Computed values

According to DFT (LDA), LiIO3 (P63) (+2% axial strain along [0001] at fixed cross-section) has a hole eff. mass (directional harmonic avg.) of 6.282 m_0, an E_strained − E_unstrained of 1.033 meV atom⁻¹ and a uniaxial stress σ (positive in tension) of 1.377 GPa.

According to PET-OMAD-S (machine-learned potential), NaBiS2 (I41/amd) has an average volume per atom of 22.9 Å³/atom.

According to DFT (PBEsol), K2TaSBr5 (I4mm) has a theoretical E_gap of 1.50 eV.

At the DFT (LDA) level, Co4Cu (I4/m) shows a magnetic moment of 1.25 μB/atom.

According to HSE12s, MgHfPtZn (P-42m) has a theoretical E_gap of 0.00 eV.

At the DFT (r2SCAN) level, Rh7Zn (Fm-3m) shows a Poisson's ratio (Hill) of 0.273, a longitudinal wave velocity of the polycrystalline aggregate of 6.099 km/s, a transverse sound velocity vt of the polycrystalline aggregate of 3.410 km/s and an elastic-constant Debye temperature TD of 472.7 K.

At the optB88-vdW level, Ti3PbO (Pm-3m) (remark: doubtful: it includes the strain energy of another functional's geometry) shows a formation energy per atom of -1.12 eV atom⁻¹.

According to HSE06+D3, C30H12O4 (P-1) (remark: doubtful) has a hole eff. mass (directional harmonic avg.) of 2.191 m_0.

According to MACE-MPA-0 (machine-learned potential), LaFeCuAl5 (Imm2) has an average volume per atom of 17.5 Å³/atom.

According to rVV10, FeMoS4Cl (P4/nmm) has an average volume per atom of 24.8 Å³/atom.

At the hybrid DFT (HSE06) level, Ta2Cr (I4/mmm) (-0.5% uniaxial strain along [110]) shows a theoretical E_gap of 0.00 eV.

At the r2SCAN+D3(BJ) level, Hf2NbTe6 (C2/m) shows an average DOS within approximately ±0.2 eV of the Fermi level of 0.487 states/eV per atom.